At the r²SCAN level, the (100) facet of Ni7Al (I4/mmm) (film thickness 3.5 Å) shows a DOS near EF (about ±0.2 eV) of 1.025 states/eV per atom, a spin polarization ratio near the Fermi energy of -66.22 % and a maximum local spin moment of 0.836 μB.

According to r²SCAN, MgY3Pd2CuAl2 (Amm2) has a DOS near EF (about ±0.2 eV) of 0.580 states/eV per atom.

At the r2SCAN+D3(BJ) level, a free-standing 2D crystal of TaMoS3Se (Cm) (number of layers: 2) shows a DOS near EF (about ±0.2 eV) of 0.476 states/eV per atom.

According to r²SCAN, a (010)-oriented film of LaRu2B2 (thickness ~9 Å, Y replacing the outermost La atoms) has a DOS near EF (about ±0.2 eV) of 0.556 states/eV per atom.

At the r²SCAN level, a (101)-oriented film of CaY4Pt5 (parent-cubic {510} orientation, thickness of about 10 Å, with replacement of the outermost platinum by nickel) shows a DOS near EF (about ±0.2 eV) of 0.571 states/eV per atom.

According to r²SCAN, the (10-11) facet of Cu5Al2 (R-3m) (film thickness 11.5 Å) (remark: doubtful: a label or description may not fit the structure that was computed) has a DOS near EF (about ±0.2 eV) of 0.312 states/eV per atom.

At the r²SCAN level, W2Pt4Ni3 (C2/m) shows a DOS near EF (about ±0.2 eV) of 0.444 states/eV per atom.

According to MS1, Hf2CN (P4/nmm) has a DOS near EF (about ±0.2 eV) of 0.179 states/eV per atom.

At the PBEsol level, a (100)-oriented film of Ca2Ir2In (roughly 10 angstroms thick, using the ordered phase's crystallographic axes, outermost calcium atoms replaced by strontium) shows a DOS near EF (about ±0.2 eV) of 0.541 states/eV per atom.

According to HSE06, Pt4CuSn (C2/m) has a DOS near EF (about ±0.2 eV) of 0.339 states/eV per atom.

According to PBEsol, the (010) facet of Sr2Ag2Ge (C2/c) (film thickness 11.9 Å) has a DOS near EF (about ±0.2 eV) of 0.443 states/eV per atom.

At the MGGAC level, the (10-10) facet of Hf3IrAl3Si2 (P-62m) (film thickness 22.7 Å) shows a DOS near EF (about ±0.2 eV) of 0.492 states/eV per atom.

According to PBEsol, the (001) facet of orthorhombic thulium manganite (film thickness 5.2 Å) has a DOS near EF (about ±0.2 eV) of 2.011 states/eV per atom and a spin polarization ratio near the Fermi energy of -52.08 %.

At the r²SCAN level, the (101) surface of V2MnRu3 (P4/mmm) (11.3 Å film) (remark: not the ground state) shows a DOS near EF (about ±0.2 eV) of 0.611 states/eV per atom, a spin polarization ratio near the Fermi energy of 37.61 % and a maximum local spin moment of 4.149 μB.

According to MGGAC, CsCl-type uranium antimonide has a DOS near EF (about ±0.2 eV) of 0.784 states/eV per atom, a Fermi-surface average of vF of 1.608 10⁵ m/s, a spin polarization ratio near the Fermi energy of 77.33 % and a maximum local spin moment of 2.856 μB. Experiment gives USb (phase not stated) an ordered moment of 2.82 μB (for U, 4.2 K).

According to HISS, the (001) facet of Hf3NiGe2 (Pnma) (film thickness 10.2 Å) has a DOS near EF (about ±0.2 eV) of 0.392 states/eV per atom.

At the PBEsol level, the (001) facet of YNi2Zn4 (P4_2/mnm) (film thickness 10.1 Å) shows a DOS near EF (about ±0.2 eV) of 0.572 states/eV per atom.

According to PBEsol, the (010) surface of PtCu2Al (C2/m) (4.2 Å film) has a DOS near EF (about ±0.2 eV) of 0.668 states/eV per atom.

According to PBEsol, the (0001) facet of Ni3Sn-type La3Al (film thickness 8.1 Å) has a DOS near EF (about ±0.2 eV) of 1.202 states/eV per atom.

At the AM05 level, the (11-20) facet of CoNiCu4 (P3m1) (film thickness 6.2 Å) shows a DOS near EF (about ±0.2 eV) of 0.763 states/eV per atom, a spin polarization ratio near the Fermi energy of -55.25 % and a maximum local spin moment of 1.874 μB.

At the r2SCAN+D3(BJ)-ATM level, the (10-10) facet of MgVN2 (R-3m) (film thickness 5.0 Å) shows a DOS near EF (about ±0.2 eV) of 0.171 states/eV per atom, a spin polarization ratio near the Fermi energy of 33.46 % and a maximum local spin moment of 1.012 μB.

At the HSE06 level, the (001) facet of ZrVGe (I4/mmm) (film thickness 21.6 Å) shows a DOS near EF (about ±0.2 eV) of 0.355 states/eV per atom.

According to HISS, the (110) facet of Nb2Rh3Zn (P4/mmm) (film thickness 6.1 Å) has a DOS near EF (about ±0.2 eV) of 0.588 states/eV per atom.

At the optPBE-vdW level, the (010) surface of Ba3In2Bi4 (C2/m) (9.8 Å film) shows a DOS near EF (about ±0.2 eV) of 0.424 states/eV per atom.

According to PBEsol, the (001) surface of MnAu5Cu6 (Immm) (5.9 Å film) has a DOS near EF (about ±0.2 eV) of 0.414 states/eV per atom and a maximum local spin moment of 3.797 μB.

According to PBEsol, the (001) surface of Zr2TaGe6 (C222) (6.9 Å film) has a DOS near EF (about ±0.2 eV) of 0.747 states/eV per atom.

At the r2SCAN+D3(BJ)-ATM level, the (100) facet of Rh5Ge3 (Pbam) (film thickness 13.5 Å) shows a DOS near EF (about ±0.2 eV) of 0.618 states/eV per atom.

According to LDA, a (001)-oriented film of HfCoAl2 (with a thickness of about 13 Å, orientation given in the ordered crystal's own axes) has a DOS near EF (about ±0.2 eV) of 0.479 states/eV per atom.

At the HSE06 level, the (11-20) surface of Ti (R-3m) (7.2 Å film) shows a DOS near EF (about ±0.2 eV) of 0.556 states/eV per atom.

According to r2SCAN+D3(BJ)-ATM, the (110) facet of Ba8Au2P (C2/m) (film thickness 15.9 Å) has a DOS near EF (about ±0.2 eV) of 1.030 states/eV per atom.

According to rev-vdW-DF2, the (010) facet of Ba2CaIn2Sb4 (C2/m) (film thickness 7.7 Å) (remark: doubtful) has a DOS near EF (about ±0.2 eV) of 0.321 states/eV per atom.

According to LDA, the (110) facet of Ti3Mo2Al (P4/mmm) (film thickness 9.1 Å) has a DOS near EF (about ±0.2 eV) of 1.195 states/eV per atom.